We ran r2SCAN+rVV10 on a surface Al atom (bonded to 4 O and F, and to O of the adsorbate; 1.7 Å below the adsorbate-free surface's top heavy atom) beside intact adsorbed acetic acid on amorphous Al2O3 with 7.2 F atoms/nm² (coverage 0.90 per nm²) (remark: one small patch, and a learned potential made the glass; the surface is metastable, as it has a lower form) and found that its shortest Al–O bond length is 1.83 Å, its longest Al-O bond distance is 2.15 Å, its d_Al-F is 1.84 Å and its Al(surface)-O(adsorbate) bond distance is 1.87 Å. We ran transition-state theory on rev-vdW-DF2//r2SCAN+rVV10 on butanethiol adsorbed on Cl/Si(100)-(2×1) at one Cl per dimer atom (1.18 nm² cell, gas at 10 Pa) (remark: not checked against measurements) and found that its log10 of the equilibrium fractional coverage of the molecular (non-dissociated) precursor state at 250 °C, ignoring its reactions is -10.0. We ran r2SCAN+rVV10//rev-vdW-DF2 on the reaction CNH2* → CNH* + H* on Si-terminated tetragonal MoSi2(112) (remark: the same calculation in rev-vdW-DF2 missed its lab check) and found that its activation energy (Ea) relative to the adsorbed reactant state is 1.33 eV. When the reaction N-GaMe2* + H → N-GaMe* + CH4 (ligand's removal by a hydrogen atom; following N-H* + GaMe3 → N-GaMe2* + CH4; the grafted Ga is bonded to one N and one NH2 of the surface) on GaN(10-10), with one NH2 on each top Ga and one H on each top N (0.99 nm² cell) is calculated with HSE06-D3(BJ)//r2SCAN+rVV10 (remark: not checked against measurements; its electronic state is in doubt), the E(separated products) − E(separated reactants) is -1.08 eV, the energy of the separated products relative to the separated reactants, at the best site found is -1.12 eV, the reaction energy to the adsorbed product state, referenced to the separated reactants, before desorption is -1.23 eV and the desorption energy of the gas-phase product is 0.15 eV.